First-principles data

## HgGa$_4$As$_4$S in R3m, no. 160
DFT-r2SCAN results
maximum longitudinal piezoelectric stress coefficient: 0.20 C/m2
maximum longitudinal piezoelectric strain constant: 1.8 pC/N
largest piezoelectric shear constant d: 2.9 pC/N
magnitude of the hydrostatic piezoelectric coefficient d$_h$: 1.6 pC/N
maximum g$_{33}$ over all directions: 13.0 mV m/N
square of the maximum thickness-mode electromechanical coupling factor: 0.2 %

## B$_2$AsP in P$\bar{4}$m2, no. 115
DFT-r2SCAN results
maximum longitudinal piezoelectric stress coefficient: 0.18 C/m2
maximum longitudinal piezoelectric strain constant: 0.5 pC/N
largest piezoelectric shear constant d: 0.9 pC/N
magnitude of the hydrostatic piezoelectric coefficient d$_h$: 0.0 pC/N
maximum g$_{33}$ over all directions: 6.5 mV m/N
square of the maximum thickness-mode electromechanical coupling factor: 0.1 %

## Dy$_3$CuSiSe$_7$ in P6$_3$, no. 173
DFT-r2SCAN results
maximum longitudinal piezoelectric stress coefficient: 1.57 C/m2
maximum longitudinal piezoelectric strain constant: 49.8 pC/N
largest piezoelectric shear constant d: 54.3 pC/N
magnitude of the hydrostatic piezoelectric coefficient d$_h$: 13.5 pC/N
maximum g$_{33}$ over all directions: 205 mV m/N
square of the maximum thickness-mode electromechanical coupling factor: 19.8 %

## La3Ga5SiO14 in P3
DFT-r2SCAN results
maximum longitudinal piezoelectric stress coefficient: 3.51 C/m2
maximum longitudinal piezoelectric strain constant: 18.3 pC/N
largest piezoelectric shear constant d: 25.0 pC/N
maximum g$_{33}$ over all directions: 77.0 mV m/N
square of the maximum thickness-mode electromechanical coupling factor: 16.6 %
max. thickness-shear k²: 8.4 %

## shannonite (Pb$_2$O(CO$_3$))
DFT-r2SCAN results
maximum longitudinal piezoelectric stress coefficient: 0.01 C/m2
maximum longitudinal piezoelectric strain constant: 0.3 pC/N
largest piezoelectric shear constant d: 9.4 pC/N
magnitude of the hydrostatic piezoelectric coefficient d$_h$: 0.0 pC/N
maximum g$_{33}$ over all directions: 1.8 mV m/N
square of the maximum thickness-mode electromechanical coupling factor: 0.0 %

## BaAl(BO$_3$)F$_2$ in P$\bar{6}$2c, no. 190
DFT-r2SCAN results
maximum longitudinal piezoelectric stress coefficient: 0.13 C/m2
maximum longitudinal piezoelectric strain constant: 1.6 pC/N
largest piezoelectric shear constant d: 3.1 pC/N
magnitude of the hydrostatic piezoelectric coefficient d$_h$: 0.0 pC/N
maximum g$_{33}$ over all directions: 20.0 mV m/N
square of the maximum thickness-mode electromechanical coupling factor: 0.1 %

## melilite-type Nd$_2$Be$_2$SiO$_7$
DFT-r2SCAN results
maximum longitudinal piezoelectric stress coefficient: 0.46 C/m2
maximum longitudinal piezoelectric strain constant: 2.6 pC/N
largest piezoelectric shear constant d: 4.7 pC/N
magnitude of the hydrostatic piezoelectric coefficient d$_h$: 0.0 pC/N
maximum g$_{33}$ over all directions: 27.9 mV m/N
square of the maximum thickness-mode electromechanical coupling factor: 0.8 %

## Mg$_4$SiS$_6$ in Cc, no. 9
DFT-r2SCAN results
maximum longitudinal piezoelectric stress coefficient: 0.45 C/m2
maximum longitudinal piezoelectric strain constant: 10.8 pC/N
largest piezoelectric shear constant d: 20.3 pC/N
magnitude of the hydrostatic piezoelectric coefficient d$_h$: 3.3 pC/N
maximum g$_{33}$ over all directions: 113 mV m/N
square of the maximum thickness-mode electromechanical coupling factor: 3.3 %